DFT results

[RPA+ on r2SCAN's orbitals] zinc-blende BN, Cr_i diffusion, q = 0 (remark: At the highest saddle the closed shell isn't the lowest electronic state; this method missed its lab check): migration energy barrier for 3D percolation = 4.19 eV
[CCSD(T) embedded in RPA+] ordered ferroelectric HfZrO4, In_i diffusion, q = +3 (remark: r2SCAN's barrier changed by +0.40 eV from the smaller supercell to the larger, so it may not be converged in the cell's size; r2SCAN's value in the smaller cell, where this and the later corrections are taken, differs from the larger cell's by 0.41 eV; this method missed its lab check): migration energy barrier in the [1 0 0] direction = 2.29 eV
[CCSD(T) embedded in RPA+] diamond-cubic C, Ga_i diffusion, q = +1 (remark: In earlier runs, with structures that HSE06 relaxed itself, its barrier was 3.43 eV, so r2SCAN's may not suit this or the later methods; The program warned of embedding_orbital_count_uncertain): migration energy barrier in the [0 1 1] direction = 3.42 eV
[HSE06] garnet Y3Al5O12, Li_i diffusion, q = +1: migration energy (Em) for three-dimensional transport = 0.27 eV